Q: What does PBEsol give for FeNi5Al [P4/mmm] (remark: not the ground state)?
A: The density is 7.613 g/cm^3, the average nearest-neighbor distance is 2.424 Å, the cell parameter a is 3.469 Å, the unit-cell edge length c is 6.820 Å and the mean Fe-site bond distance (CN = 12) is 2.452 Å.

Q: What does r2SCAN give for La2 Ni4 Tl3 Zn1 [P-4m2]?
A: The density is 9.734 g/cm^3, the average nearest-neighbor distance is 2.686 Å, the cell parameter a is 4.594 Å and the average first-shell bond length around the Tl site is 2.575 Å.

Task: estimate the PBEsol result for Os1 Rb3 Se4 [I4/mmm].
Answer: density 5.200 g/cm^3, average nearest-neighbor distance 2.789 Å, cell parameter a 8.256 Å, unit-cell edge length c 7.145 Å and average first-shell bond length around the Se site 2.386 Å

Q: What does r²SCAN+rVV10 give for TaNb2WTe8 [P-6m2]?
A: The density is 8.024 g/cm^3, the average nearest-neighbor distance is 2.782 Å, the cell parameter a is 3.651 Å, the unit-cell edge length c is 28.17 Å and the mean Te-site bond distance (CN = 3) is 2.782 Å.

Task: estimate the PBEsol result for Cu5 Hg1 Pt4 [P4/mmm].
Answer: density 15.70 g/cm^3, average nearest-neighbor distance 2.630 Å, cell parameter a 2.783 Å, unit-cell edge length c 17.73 Å and mean Hg-site bond distance (CN = 12) 2.787 Å

Task: estimate the r2SCAN result for C8 Si5 W3 [P3m1].
Answer: density 7.219 g/cm^3, average nearest-neighbor distance 1.920 Å, cell parameter a 3.095 Å, unit-cell edge length c 21.85 Å and mean W-site bond distance (CN = 4) 2.056 Å

Q: What does r2SCAN give for Hg7 Mg1 S5 Se3 [P3m1]?
A: The density is 7.020 g/cm^3, the average nearest-neighbor distance is 2.566 Å, the cell parameter a is 4.245 Å, the unit-cell edge length c is 27.67 Å and the mean Hg-site bond distance (CN = 4) is 2.607 Å.

Task: estimate the r2SCAN result for Y6NbSe12 [R-3].
Answer: density 5.132 g/cm^3, average nearest-neighbor distance 2.714 Å, cell parameter a 12.27 Å, unit-cell edge length c 11.71 Å and average first-shell bond length around the Se site 2.823 Å

Task: estimate the r2SCAN result for Ge2 Ta1 Ti6 [P-62m].
Answer: density 6.653 g/cm^3, average nearest-neighbor distance 2.644 Å, cell parameter a 6.949 Å, unit-cell edge length c 3.661 Å and mean Ta-site bond distance (CN = 9) 2.665 Å

Q: What does PBEsol give for Ba2 O9 Sr1 Zr3 [Pmm2]?
A: The density is 5.965 g/cm^3, the average nearest-neighbor distance is 2.228 Å, the cell parameter a is 4.165 Å, the cell parameter along the b axis is 12.49 Å, the unit-cell edge length c is 4.174 Å and the mean Zr-site bond distance (CN = 6) is 2.085 Å.

Q: What does r2SCAN give for Al1 As1 In1 Sb1 [Pmm2]?
A: The density is 4.890 g/cm^3, the average nearest-neighbor distance is 2.590 Å, the cell parameter a is 4.305 Å, the cell parameter along the b axis is 4.352 Å, the unit-cell edge length c is 6.135 Å and the mean Sb-site bond distance (CN = 4) is 2.720 Å.

Q: What does PBEsol give for AgAu3Ge [C2/c]?
A: The density is 15.00 g/cm^3, the average nearest-neighbor distance is 2.836 Å, the cell parameter a is 4.959 Å, the cell parameter along the b axis is 14.45 Å, the unit-cell edge length c is 4.968 Å and the lattice parameter β (conventional cell) is 106.3 degrees.

Task: estimate the r2SCAN result for Ba1 F2 Mg1 [R-3m].
Answer: density 3.542 g/cm^3, average nearest-neighbor distance 2.158 Å, cell parameter a 4.306 Å, unit-cell edge length c 17.49 Å and mean Mg-site bond distance (CN = 2) 1.994 Å

Q: What does r²SCAN+rVV10 give for Sc6 Se1 Sn3 Te11 [Cm]?
A: The density is 5.465 g/cm^3, the average nearest-neighbor distance is 2.912 Å, the cell parameter a is 7.295 Å, the cell parameter along the b axis is 12.63 Å, the unit-cell edge length c is 14.11 Å and the lattice parameter β (conventional cell) is 99.92 degrees.

Task: estimate the r2SCAN result for Ag1 Cd1 S4 Sb1 [P1].
Answer: density 4.270 g/cm^3, average nearest-neighbor distance 2.398 Å, cell parameter a 6.621 Å, cell parameter along the b axis 6.731 Å and unit-cell edge length c 12.90 Å

Q: What does HSE06 give for Al1 O3 Ti1 [R3m]?
A: The density is 3.933 g/cm^3, the average nearest-neighbor distance is 1.834 Å, the cell parameter a is 5.167 Å, the unit-cell edge length c is 6.728 Å and the mean Ti-site bond distance (CN = 3) is 1.939 Å.